| compound | case | method | remark | result |
|---|---|---|---|---|
| oxygen vacancy (V_O) in the vicinity of the β-Ga2O3(-201)/amorphous Al2O3 interface | interface 1, depth 1.4 Å into a-Al2O3, 3 aluminum neighbors | TASK | one site in one model; a metastable level in HSE06; the same calculation in HSE06 missed its lab check | ε(+1/0) − E_VBM(β-Ga2O3) 2.89 eV |
| Al on Ga's site near the interface of amorphous SiO2 on β-Ga2O3(-201) | 2.5 Å inside β-phase Ga2O3 from interface #1 | HSE06 | one site in one model; a metastable level; includes a wider rearrangement of the stack; involves a charge at which the stack's own anions bond to each other; this method missed its lab check | ε(+2/+1) − E_VBM(β-Ga2O3) 1.47 eV |